Q: What does ωB97X-D3(BJ) give for the gas-phase protolysis Ti(N(CH3)2)4 + HCl → Ti(N(CH3)2)3Cl + HN(CH3)2?
A: The Ti-N distance (reacting bond in the first reactant) is 1.90 Å, the Ti-N Mayer bond order (reacting bond in the first reactant) is 0.96, the Hirshfeld charge on the Ti in the first reactant is 0.51 e, the H-Cl distance (reacting bond in the second reactant) is 1.28 Å and the H-Cl Mayer bond order (reacting bond in the second reactant) is 0.99.

Q: What does ωB97X-D3(BJ) give for the product complex of the gas-phase reaction Ti(N(CH3)2)4 + Si(OH)(NH2)3 → Ti(OSi(NH2)3)(N(CH3)2)3 + HN(CH3)2 (singlet; second reactant: a molecular model of a silanol on nitride; surface modeled: silicon nitride)?
A: The Ti-N distance (bond that the reaction breaks) is 2.42 Å, the Ti-N Mayer bond order (bond that the reaction breaks) is 0.29, the H-O distance (bond that the reaction breaks) is 2.68 Å, the H-O Mayer bond order (bond that the reaction breaks) is 0.00, the Ti-O distance (bond that the reaction forms) is 1.85 Å and the Ti-O Mayer bond order (bond that the reaction forms) is 0.86.

Task: estimate the B3LYP-D4/C-PCM result for aqueous Ti(NH2)3-NHTi(NH2)3 (before any attack on the bond shown by the dash, its lowest tautomer has a proton moved).
Answer: Ti-N distance (bond to the leaving group) 1.759 Å